DFT results

amorphous Fe63B21Nb16 was studied in r²SCAN (remark: a learned potential made the glass), where its density equals 7.572 g/cm³, its mean coordination equals 12.0, its mean bond length equals 2.538 Å and its formation energy equals 0.0125 eV/atom.

Within HSE06, non-crystalline Ge–Si–Se (25 at.% Ge, 8 at.% Si and 67 at.% Se) (remark: a learned potential made the glass) is found to have a computed gap without tail states of 2.42 eV.

non-crystalline Ge–As–Sb–Te (17 at.% Ge, 23 at.% As, 19 at.% Sb and 41 at.% Te) was studied in r2SCAN with HSE06's shift (remark: a learned potential made the glass; this method failed a lab check: Tauc gap, between like materials), where its computed Tauc gap equals 0.552 eV.

non-crystalline Sb–Te–Se (5 at.% Sb, 35 at.% Te and 60 at.% Se) was studied in r2SCAN+rVV10 (remark: a learned potential made the glass), where its density equals 4.994 g/cm³, its Young's modulus equals 16.3 GPa, its mean coordination equals 2.16, its mean bond length equals 2.572 Å and its formation energy equals 0.0681 eV/atom.

Within r²SCAN, amorphous Si65La18Al17 oxide (remark: a learned potential made the glass) is found to have a formation energy of -3.096 eV/atom.

Within r2SCAN+rVV10, non-crystalline B0.5Si0.5Ox (remark: a learned potential made the glass) is found to have a density of 2.016 g/cm³, a Young's modulus of 35.5 GPa, a mean coordination of the cations of 3.50, a mean bond length of 1.511 Å and a formation energy of -2.74 eV/atom.

Within r2SCAN with HSE06's shift, non-crystalline Si-B-O-N (cation ratio Si:B = 95:5, N/(N+O) = 0.62) (remark: a learned potential made the glass) is found to have a computed Tauc gap of 5.13 eV and a refractive index at 633 nm of 1.831.

Within r2SCAN+rVV10, non-crystalline Al0.66Hf0.21Ti0.13Ox (remark: a learned potential made the glass) is found to have a density of 4.967 g/cm³, a Young's modulus of 158 GPa, a mean coordination of the cations of 5.17, a mean bond length of 1.909 Å and a formation energy of -3.36 eV/atom.

non-crystalline Ge–Si–As–Te–Se (18 at.% Ge, 11 at.% Si, 27 at.% As, 36.1 at.% Te and 7.9 at.% Se) was studied in r2SCAN+D3 (remark: a learned potential made the glass), where its formation energy equals 0.0324 eV/atom.

non-crystalline Zr0.54Ta0.24Ti0.22Ox was studied in r2SCAN with HSE06's shift (remark: a learned potential made the glass), where its computed Tauc gap equals 4.37 eV and its refractive index at 633 nm equals 2.207.

Within r²SCAN, amorphous Ge32Pb31Te37 oxide (remark: a learned potential made the glass) is found to have a static dielectric constant of 16.4.

Within r²SCAN, non-crystalline As–Sb–Te–Se (6 at.% As, 17 at.% Sb, 20 at.% Te and 57 at.% Se) (remark: a learned potential made the glass) is found to have a static dielectric constant of 20.8.

Within r2SCAN+rVV10, non-crystalline Zr0.51Al0.3Y0.19Ox (remark: a learned potential made the glass) is found to have a density of 4.858 g/cm³, a Young's modulus of 139 GPa, a mean coordination of the cations of 5.97, a mean bond length of 2.094 Å and a formation energy of -3.58 eV/atom.

Within r²SCAN, non-crystalline La-Hf-O-N (cation ratio La:Hf = 54:46, N/(N+O) = 0.15) (remark: a learned potential made the glass) is found to have a static dielectric constant of 22.4.

amorphous Hf64Al36 oxide was studied in r2SCAN+rVV10 (remark: a learned potential made the glass), where its density equals 7.642 g/cm³, its Young's modulus equals 148 GPa, its mean coordination of the cations equals 5.69, its mean bond length equals 2.023 Å and its formation energy equals -3.55 eV/atom.

non-crystalline Al0.54Hf0.26Si0.12La0.08Ox was studied in r²SCAN (remark: a learned potential made the glass), where its static dielectric constant equals 12.0.